Q: What does HSE06 + spin-orbit coupling give for the AlN–Al0.125Ga0.875N heterointerface, coherently strained to (0001)-oriented GaN (remark: this method failed a lab check: barrier for holes)?
A: The valence band lineup (AlN measured from Al0.125Ga0.875N) is -0.398 eV.

Task: estimate the a dielectric-dependent hybrid + spin-orbit coupling result for PbZr0.25Hf0.75O3/YScO3 on Sr0.5Pb0.5Hf0.5Ti0.5O3(001).
Answer: valence band lineup (PbZr0.25Hf0.75O3 measured from YScO3) 0.650 eV, calculated Eg(PbZr0.25Hf0.75O3) 2.919 eV and calculated Eg(YScO3) 6.457 eV

Task: estimate the HSE06 + spin-orbit coupling result for the GaN–In0.125Ga0.875N heterointerface, coherently strained to (0001)-oriented In0.125Ga0.875N (remark: this method failed a lab check: barrier for holes).
Answer: valence band lineup (GaN measured from In0.125Ga0.875N) -0.060 eV

Task: estimate the a dielectric-dependent hybrid + spin-orbit coupling result for the KNb0.25Sb0.75O3–KNbO3 heterointerface, coherently strained to (001)-oriented PrScO3.
Answer: valence band lineup (KNb0.25Sb0.75O3 measured from KNbO3) -0.318 eV, calculated Eg(KNb0.25Sb0.75O3) 2.754 eV and calculated Eg(KNbO3) 2.821 eV

Q: What does a dielectric-dependent hybrid + spin-orbit coupling give for the β-Ga2O3–β-Al1.5Ga0.5O3 heterointerface, coherently strained to (−201)-oriented β-Al0.5Ga1.5O3 (remark: this method failed a lab check: barrier for holes)?
A: The valence band lineup (β-Ga2O3 measured from β-Al1.5Ga0.5O3) is 0.392 eV.

Task: estimate the a dielectric-dependent hybrid + spin-orbit coupling result for the β-Ga2O3–β-Al0.25In0.25Ga1.5O3 heterointerface, coherently strained to (001)-oriented β-Al0.25In0.25Ga1.5O3 (remark: this method failed a lab check: barrier for holes).
Answer: valence band lineup (β-Ga2O3 measured from β-Al0.25In0.25Ga1.5O3) -0.006 eV

Task: estimate the HSE06 + spin-orbit coupling result for the Al0.4375Ga0.5625N–Al0.1875Ga0.8125N heterointerface, coherently strained to (0001)-oriented GaN (remark: this method failed a lab check: barrier for holes).
Answer: valence band lineup (Al0.4375Ga0.5625N measured from Al0.1875Ga0.8125N) -0.142 eV

Q: What does HSE06 + spin-orbit coupling give for the GaN–In0.0625Al0.3125Ga0.625N heterointerface, coherently strained to (0001)-oriented GaN (remark: this method failed a lab check: barrier for holes)?
A: The valence band lineup (GaN measured from In0.0625Al0.3125Ga0.625N) is 0.076 eV.

Task: estimate the a dielectric-dependent hybrid + spin-orbit coupling result for the K0.5Ag0.5TaO3–Ca0.5Pb0.5Sn0.25Ti0.75O3 heterointerface, coherently strained to (001)-oriented KTaO3.
Answer: valence band lineup (K0.5Ag0.5TaO3 measured from Ca0.5Pb0.5Sn0.25Ti0.75O3) -0.960 eV, calculated Eg(K0.5Ag0.5TaO3) 3.576 eV and calculated Eg(Ca0.5Pb0.5Sn0.25Ti0.75O3) 2.492 eV

Q: What does HSE06 + spin-orbit coupling give for Al0.625Ga0.375N/In0.125Al0.875N on AlN(0001) (remark: this method failed a lab check: barrier for holes)?
A: The valence band lineup (Al0.625Ga0.375N measured from In0.125Al0.875N) is -0.052 eV.

Task: estimate the HSE06 + spin-orbit coupling result for the ZnSe–In0.3125Al0.6875As0.5P0.5 heterointerface, coherently strained to (110)-oriented GaAs.
Answer: valence band lineup (ZnSe measured from In0.3125Al0.6875As0.5P0.5) -0.493 eV, calculated Eg(ZnSe) 2.318 eV and calculated Eg(In0.3125Al0.6875As0.5P0.5) 1.912 eV

Task: estimate the HSE06 + spin-orbit coupling result for Ge/Zn0.0625Mg0.9375S on Ge(110).
Answer: valence band lineup (Ge measured from Zn0.0625Mg0.9375S) 3.189 eV, calculated Eg(Ge) 0.716 eV and calculated Eg(Zn0.0625Mg0.9375S) 4.373 eV

Q: What does HSE06 + spin-orbit coupling give for the MgS0.625Se0.375–GaAs0.75Sb0.25 heterointerface, coherently strained to (110)-oriented InP?
A: The valence band lineup (MgS0.625Se0.375 measured from GaAs0.75Sb0.25) is -2.297 eV, the calculated Eg(MgS0.625Se0.375) is 3.582 eV and the calculated Eg(GaAs0.75Sb0.25) is 0.501 eV.

Task: estimate the a dielectric-dependent hybrid + spin-orbit coupling result for the β-Al0.25In0.25Ga1.5O3–β-AlGaO3 heterointerface, coherently strained to (001)-oriented β-Ga2O3 (remark: this method failed a lab check: barrier for holes).
Answer: valence band lineup (β-Al0.25In0.25Ga1.5O3 measured from β-AlGaO3) 0.142 eV

Q: What does a dielectric-dependent hybrid + spin-orbit coupling give for K0.5Ag0.5Nb0.75Sb0.25O3/CaTiO3 on SrTiO3(001)?
A: The valence band lineup (K0.5Ag0.5Nb0.75Sb0.25O3 measured from CaTiO3) is 0.426 eV, the calculated Eg(K0.5Ag0.5Nb0.75Sb0.25O3) is 2.857 eV and the calculated Eg(CaTiO3) is 3.834 eV.

Q: What does HSE06 + spin-orbit coupling give for the GaN–In0.0625Al0.75Ga0.1875N heterointerface, coherently strained to (0001)-oriented GaN (remark: this method failed a lab check: barrier for holes)?
A: The valence band lineup (GaN measured from In0.0625Al0.75Ga0.1875N) is 0.435 eV.

Q: What does a dielectric-dependent hybrid + spin-orbit coupling give for the CaHf0.25Sn0.75O3–SrSnO3 heterointerface, coherently strained to (001)-oriented CaHf0.25Sn0.75O3?
A: The valence band lineup (CaHf0.25Sn0.75O3 measured from SrSnO3) is 0.033 eV, the calculated Eg(CaHf0.25Sn0.75O3) is 5.684 eV and the calculated Eg(SrSnO3) is 4.491 eV.

Task: estimate the HSE06 + spin-orbit coupling result for Zn0.25Cd0.75Se/GaP0.25Sb0.75 on InP(110).
Answer: valence band lineup (Zn0.25Cd0.75Se measured from GaP0.25Sb0.75) -1.328 eV, calculated Eg(Zn0.25Cd0.75Se) 1.509 eV and calculated Eg(GaP0.25Sb0.75) 0.861 eV

Task: estimate the a dielectric-dependent hybrid + spin-orbit coupling result for the Na0.5Ag0.5Ta0.5Nb0.5O3–LaAlO3 heterointerface, coherently strained to (001)-oriented Na0.5Ag0.5Ta0.5Nb0.5O3.
Answer: valence band lineup (Na0.5Ag0.5Ta0.5Nb0.5O3 measured from LaAlO3) 0.535 eV, calculated Eg(Na0.5Ag0.5Ta0.5Nb0.5O3) 2.945 eV and calculated Eg(LaAlO3) 5.332 eV

Q: What does a dielectric-dependent hybrid + spin-orbit coupling give for the PbZr0.5Hf0.5O3–LaScO3 heterointerface, coherently strained to (001)-oriented LaScO3?
A: The valence band lineup (PbZr0.5Hf0.5O3 measured from LaScO3) is 0.853 eV, the calculated Eg(PbZr0.5Hf0.5O3) is 3.443 eV and the calculated Eg(LaScO3) is 6.168 eV.

Q: What does a dielectric-dependent hybrid + spin-orbit coupling give for PbSn0.5Ti0.5O3/BaHf0.75Sn0.25O3 on Sr0.5Pb0.5ZrO3(001)?
A: The valence band lineup (PbSn0.5Ti0.5O3 measured from BaHf0.75Sn0.25O3) is 1.069 eV, the calculated Eg(PbSn0.5Ti0.5O3) is 2.917 eV and the calculated Eg(BaHf0.75Sn0.25O3) is 6.054 eV.

Q: What does a dielectric-dependent hybrid + spin-orbit coupling give for the AgTaO3–PbTiO3 heterointerface, coherently strained to (001)-oriented SrTiO3?
A: The valence band lineup (AgTaO3 measured from PbTiO3) is -0.567 eV, the calculated Eg(AgTaO3) is 3.285 eV and the calculated Eg(PbTiO3) is 2.410 eV.

Task: estimate the HSE06 + spin-orbit coupling result for the Mg0.3125Cd0.125Zn0.5625O–Cd0.25Zn0.75O heterointerface, coherently strained to (0001)-oriented ZnO (remark: this method failed a lab check: barrier for holes).
Answer: valence band lineup (Mg0.3125Cd0.125Zn0.5625O measured from Cd0.25Zn0.75O) -0.154 eV

Q: What does a dielectric-dependent hybrid + spin-orbit coupling give for the SrTiO3–K0.5Na0.5Ta0.25Nb0.75O3 heterointerface, coherently strained to (001)-oriented Sr0.5Pb0.5TiO3?
A: The valence band lineup (SrTiO3 measured from K0.5Na0.5Ta0.25Nb0.75O3) is 0.284 eV, the calculated Eg(SrTiO3) is 3.439 eV and the calculated Eg(K0.5Na0.5Ta0.25Nb0.75O3) is 3.250 eV.

Task: estimate the HSE06 + spin-orbit coupling result for the InP–Hg0.1875Zn0.4375Mg0.375S0.0625Se0.5Te0.4375 heterointerface, coherently strained to (110)-oriented InP.
Answer: valence band lineup (InP measured from Hg0.1875Zn0.4375Mg0.375S0.0625Se0.5Te0.4375) -0.034 eV, calculated Eg(InP) 1.384 eV and calculated Eg(Hg0.1875Zn0.4375Mg0.375S0.0625Se0.5Te0.4375) 1.700 eV

Q: What does a dielectric-dependent hybrid + spin-orbit coupling give for the LaAl0.25Sc0.75O3–La0.5Y0.5ScO3 heterointerface, coherently strained to (001)-oriented GdScO3?
A: The valence band lineup (LaAl0.25Sc0.75O3 measured from La0.5Y0.5ScO3) is 0.035 eV, the calculated Eg(LaAl0.25Sc0.75O3) is 6.298 eV and the calculated Eg(La0.5Y0.5ScO3) is 6.345 eV.

Q: What does a dielectric-dependent hybrid + spin-orbit coupling give for the K0.5Na0.5TaO3–NaNbO3 heterointerface, coherently strained to (001)-oriented NaNbO3?
A: The valence band lineup (K0.5Na0.5TaO3 measured from NaNbO3) is -0.030 eV, the calculated Eg(K0.5Na0.5TaO3) is 4.049 eV and the calculated Eg(NaNbO3) is 3.531 eV.

Task: estimate the a dielectric-dependent hybrid + spin-orbit coupling result for the BaTiO3–Sr0.5Pb0.5Sn0.25Ti0.75O3 heterointerface, coherently strained to (001)-oriented SrTiO3.
Answer: valence band lineup (BaTiO3 measured from Sr0.5Pb0.5Sn0.25Ti0.75O3) -0.493 eV, calculated Eg(BaTiO3) 3.203 eV and calculated Eg(Sr0.5Pb0.5Sn0.25Ti0.75O3) 2.719 eV

Task: estimate the a dielectric-dependent hybrid + spin-orbit coupling result for the YInO3–LaInO3 heterointerface, coherently strained to (001)-oriented LaInO3.
Answer: valence band lineup (YInO3 measured from LaInO3) -0.084 eV, calculated Eg(YInO3) 4.570 eV and calculated Eg(LaInO3) 4.780 eV

Q: What does HSE06 + spin-orbit coupling give for the Hg0.0625Cd0.9375S–InP heterointerface, coherently strained to (110)-oriented InP?
A: The valence band lineup (Hg0.0625Cd0.9375S measured from InP) is -0.822 eV, the calculated Eg(Hg0.0625Cd0.9375S) is 1.957 eV and the calculated Eg(InP) is 1.384 eV.

Q: What does HSE06 + spin-orbit coupling give for the Hg0.5Zn0.5S–In0.375Al0.625P heterointerface, coherently strained to (110)-oriented GaAs?
A: The valence band lineup (Hg0.5Zn0.5S measured from In0.375Al0.625P) is -0.315 eV, the calculated Eg(Hg0.5Zn0.5S) is 1.574 eV and the calculated Eg(In0.375Al0.625P) is 2.192 eV.

Task: estimate the HSE06 + spin-orbit coupling result for the Si0.03125Ge0.96875–ZnS0.5Te0.5 heterointerface, coherently strained to (110)-oriented Ge.
Answer: valence band lineup (Si0.03125Ge0.96875 measured from ZnS0.5Te0.5) 1.060 eV, calculated Eg(Si0.03125Ge0.96875) 0.724 eV and calculated Eg(ZnS0.5Te0.5) 2.200 eV